LDA predicts that double perovskite NbAlSr2O6 ((111) biaxial strain, ε = +2.25%) (remark: doubtful: the result may have an error that comes from the set-up or the analysis) has an orientationally averaged effective hole mass (harmonic average) of 1.222 m0. r²SCAN+D3(BJ) gives Xe (space group Im-3m) (+2.4% shear strain between [001] and [110]) (remark: doubtful) an orientationally averaged effective hole mass (harmonic average) of 1.621 m0. rSCAN gives GaAlSTeSe (space group P1) (-0.5% biaxial strain in the (100) plane) an orientationally averaged effective hole mass (harmonic average) of 0.666 m0, an E(ε) − E(0) of 0.450 meV/atom and a direction-averaged in-plane stress σip (positive for tension) of -0.400 GPa. BLYP predicts that PbLi2F6 (space group P-31m) (remark: doubtful) has an orientationally averaged effective hole mass (harmonic average) of 7.725 m0. LDA predicts that Al4Te2SeS (space group R3m) has an orientationally averaged effective hole mass (harmonic average) of 0.328 m0. r²SCAN predicts that TiHfO4 (space group P-421m) ((001) biaxial strain, ε = +1%) has an orientationally averaged effective hole mass (harmonic average) of 2.518 m0. rVV10 predicts that C5H13Cl3N2Zn (space group P21) (at 2 GPa) has an orientationally averaged effective hole mass (harmonic average) of 2.828 m0. PBEsol gives SnRb2H5F (space group I4mm) (+2.25% uniaxial deformation along [100]) an orientationally averaged effective hole mass (harmonic average) of 0.980 m0, a median optical transition energy E_med of 7.084 eV, an E(ε) − E(0) of 0.411 meV/atom and a uniaxial stress (tension positive) of 0.442 GPa.